Computed values

AuCu2S4Sb in I-42m, -1% strain applied along the [001] axis; PBEsol+D3(BJ); density of states within about 0.2 eV of the Fermi level 0.144 states/eV per atom
Al3MoRhRu3 in Amm2; optB88-vdW; density of states within about 0.2 eV of the Fermi level 0.271 states/eV per atom
Ga3LaMg4 in P4/mmm; DFT-PBEsol; density of states within about 0.2 eV of the Fermi level 0.372 states/eV per atom; shear modulus (Hill average) 35.80 GPa; Young's modulus (Hill average) 87.81 GPa; elastic constant C11 92.90 GPa; elastic constant C12 36.79 GPa; elastic constant C13 30.60 GPa
TiTaCN in R-3m; r2SCAN+SOC; density of states within about 0.2 eV of the Fermi level 0.328 states/eV per atom
CsCl-type FeSi, +2% (110) biaxial strain, out-of-plane dimension fixed; TPSS (remark: doubtful: the average over energy may be far from the value at the Fermi level itself, and can even change the other way); density of states within about 0.2 eV of the Fermi level 0.334 states/eV per atom
ordered Ga0.5Al0.5As0.25Sb0.75 in P3m1, +2% (11-20) biaxial strain, out-of-plane dimension fixed; DFT (LDA); density of states within about 0.2 eV of the Fermi level 0.031 states/eV per atom; energy relative to the unstrained cell 9.200 meV/atom; mean in-plane stress, positive in tension 2.640 GPa
CNb2Sb in R-3m; LAK; density of states within about 0.2 eV of the Fermi level 0.697 states/eV per atom; mean Fermi velocity 4.175 10⁵ m/s
GaLiPt in P6_3/mmc; MS0; density of states within about 0.2 eV of the Fermi level 0.309 states/eV per atom
AlGaHgSc in Pmmm; WC+SOC; density of states within about 0.2 eV of the Fermi level 0.347 states/eV per atom; mean Fermi velocity 7.427 10⁵ m/s
Mg2Si in P-62m; DFT-HSE06; density of states within about 0.2 eV of the Fermi level 0.153 states/eV per atom
C2Y3 in R-3m; r2SCAN+D3(BJ); density of states within about 0.2 eV of the Fermi level 0.272 states/eV per atom
Cr3Si in Fm-3m; DFT-PBEsol; density of states within about 0.2 eV of the Fermi level 0.844 states/eV per atom; mean Fermi velocity 2.956 10⁵ m/s; spin polarisation near the Fermi level -2.39 %; shear modulus (Hill average) 92.58 GPa; Young's modulus (Hill average) 245.3 GPa; elastic constant C11 300.3 GPa [experimental value: Cr3Si (Pm-3n): shear modulus = 137 GPa, Young's modulus = 351 GPa]
AlAsNi6 in P4/mmm; rev-vdW-DF2; density of states within about 0.2 eV of the Fermi level 0.707 states/eV per atom
GaIr7 in Fm-3m; r2SCAN+SOC; density of states within about 0.2 eV of the Fermi level 0.787 states/eV per atom
B2CoMo2 in Immm; DFT-r2SCAN; density of states within about 0.2 eV of the Fermi level 0.518 states/eV per atom; Drude plasma energy (mean over directions) 4.161 eV; resistivity times mean free path, ρλ (mean over directions) 10.93 10⁻¹⁶ Ω m²
C54-Si2Ti; optB88-vdW; density of states within about 0.2 eV of the Fermi level 0.374 states/eV per atom
CoGeMn2 in F-43m, biaxially strained by -3% in the (001) plane; PBEsol+SOC (remark: doubtful); density of states within about 0.2 eV of the Fermi level 0.812 states/eV per atom; largest spin moment on one atom 3.099 μB; largest orbital moment on one atom, in size 0.055 μB
ScAuAg in I4mm; DFT-PBEsol; density of states within about 0.2 eV of the Fermi level 0.367 states/eV per atom; mean Fermi velocity 5.447 10⁵ m/s; shear modulus (Hill average) 47.42 GPa; Young's modulus (Hill average) 125.8 GPa; elastic constant C11 146.6 GPa; elastic constant C12 119.0 GPa
L12 MnPt3 in Pm-3m, biaxially strained by -0.8% in the (110) plane; WC; density of states within about 0.2 eV of the Fermi level 0.811 states/eV per atom; mean Fermi velocity 4.084 10⁵ m/s; spin polarisation near the Fermi level 26.10 %; largest spin moment on one atom 3.762 μB [experimental value: unstrained MnPt3 (Cu3Au type, Pm-3m): ordered moment = 3.64 μB (for Mn, ordered state)]
MoPtS2Te2 in P3m1; MVS; density of states within about 0.2 eV of the Fermi level 0.507 states/eV per atom; spin polarisation near the Fermi level 63.42 %; largest spin moment on one atom 2.233 μB
Al3Rh2Ru in P4/mmm; MS-PBEl; density of states within about 0.2 eV of the Fermi level 0.256 states/eV per atom
AgNi4Sb in C2/m; DFT (LDA); density of states within about 0.2 eV of the Fermi level 0.837 states/eV per atom
S5SeTaV2 in P3m1; r2SCAN+D3(BJ) (remark: doubtful: the cells may be in different spin or electronic states, so their differences needn't come from the stated change); density of states within about 0.2 eV of the Fermi level 0.285 states/eV per atom
Hf3Ni2Ga in P4/mmm; AM05+SOC; density of states within about 0.2 eV of the Fermi level 0.793 states/eV per atom